{"formula": "CuHg2GaTe3S", "sg": "Cm", "xc": "PET-OMat-S (machine-learned potential)", "shear sound speed (polycrystalline) [km s⁻¹]": 1.625, "elastic-constant Debye temperature TD [K]": 174.9}
{"formula": "Li2Cd2BrCl5", "sg": "P1", "xc": "PBEsol", "shear sound speed (polycrystalline) [km s⁻¹]": 1.885, "elastic-constant Debye temperature TD [K]": 225.2}
{"formula": "YSbO3", "sg": "R3m", "xc": "PBEsol", "shear sound speed (polycrystalline) [km s⁻¹]": 2.206, "elastic-constant Debye temperature TD [K]": 284.5}
{"formula": "Ba2H2BrCl3", "sg": "Pm", "xc": "PBEsol", "shear sound speed (polycrystalline) [km s⁻¹]": 1.721, "elastic-constant Debye temperature TD [K]": 197.1}
{"formula": "Pd3Au3Cu3InSn2", "sg": "P-1", "xc": "PET-MAD-S 1.6 (machine-learned potential)", "shear sound speed (polycrystalline) [km s⁻¹]": 1.587, "elastic-constant Debye temperature TD [K]": 210.6}
{"formula": "KCs3RbF5", "sg": "Cm", "xc": "HSE06", "shear sound speed (polycrystalline) [km s⁻¹]": 1.696, "elastic-constant Debye temperature TD [K]": 192.1}
{"formula": "La4Se3S3", "sg": "Pmc2_1", "xc": "HISS", "shear sound speed (polycrystalline) [km s⁻¹]": 2.393, "elastic-constant Debye temperature TD [K]": 266.2}
{"formula": "Al6WMoTi4", "sg": "C2/m", "xc": "PET-OMAD-S (machine-learned potential)", "shear sound speed (polycrystalline) [km s⁻¹]": 3.510, "elastic-constant Debye temperature TD [K]": 467.7}
{"formula": "PtGdMgGe2", "sg": "I-4m2", "xc": "PBEsol", "shear sound speed (polycrystalline) [km s⁻¹]": 2.435, "elastic-constant Debye temperature TD [K]": 305.2}
{"formula": "PtNiSc2Sb2", "sg": "P-4m2", "xc": "PBEsol", "shear sound speed (polycrystalline) [km s⁻¹]": 2.771, "elastic-constant Debye temperature TD [K]": 340.1}
{"formula": "TiSiO4", "sg": "Cmmm", "xc": "r2SCAN", "shear sound speed (polycrystalline) [km s⁻¹]": 6.154, "elastic-constant Debye temperature TD [K]": 973.9}
{"formula": "MgTiAu2Si2", "sg": "P-6m2", "xc": "PBEsol", "shear sound speed (polycrystalline) [km s⁻¹]": 2.675, "elastic-constant Debye temperature TD [K]": 349.1}
{"formula": "Zr4TeSe3", "sg": "I4mm", "xc": "SevenNet-l3i5 (machine-learned potential)", "shear sound speed (polycrystalline) [km s⁻¹]": 1.825, "elastic-constant Debye temperature TD [K]": 208.3}
{"formula": "RhIrRuW", "sg": "Pmmm", "xc": "HSE06", "shear sound speed (polycrystalline) [km s⁻¹]": 3.715, "elastic-constant Debye temperature TD [K]": 508.7}
{"formula": "HgZnSe2", "sg": "Cm", "xc": "PET-OMat-S+D3(BJ) (machine-learned potential)", "shear sound speed (polycrystalline) [km s⁻¹]": 1.625, "elastic-constant Debye temperature TD [K]": 183.8}
{"formula": "Al2Cu2Te3Se", "sg": "C2", "xc": "PBEsol", "shear sound speed (polycrystalline) [km s⁻¹]": 2.241, "elastic-constant Debye temperature TD [K]": 254.1}